rev-vdW-DF2 gives GaCl3 (P-1) (at 2 GPa) a median of the energy distribution of optical transitions of 8.607 eV.
DFT (PBEsol) predicts that FePd8Cu2 (C2/m) (-2% biaxial strain in the (001) plane) has a V/N of 13.6 Å³/atom.
DFT (r2SCAN) predicts that V5Ru4Pt (P4/mmm) (on the lattice of V5Ru4Co) has a reflectance at 589 nm of 58.14 %, a real refractive index (589 nm) of 3.833, an extinction coefficient κ (λ = 589 nm) of 3.643, a real refractive index (193 nm) of 1.026 and an extinction coefficient κ (λ = 193 nm) of 2.873.
HSE12 predicts that trigonal RuCoAg2Al6 (P3m1) (on the lattice of RuCoCu2Al6) has an electronic density of states near the Fermi level (within about 0.2 eV) of 0.233 states/eV per atom.
SOGGA gives tetragonal Mn5FeCo4 (P4/mmm) a V/N of 10.9 Å³/atom.
rev-vdW-DF2 predicts that triclinic C16H4F10N4 (P-1) (at 4 GPa) has an electron effective mass of 2.22 m_0.
MACE-MPA-0 (machine-learned potential) predicts that trigonal SrCuO6I (P-31m) has a V/N of 15.4 Å³/atom.
hybrid DFT (HSE06) predicts that SiGeO4 (I-4) has an E_onset (α = 10 μm⁻¹) of 7.943 eV, a reflectance at 589 nm of 3.700 %, a real refractive index (589 nm) of 1.476, an extinction coefficient κ (λ = 589 nm) of 0.000 and a real refractive index (193 nm) of 1.606.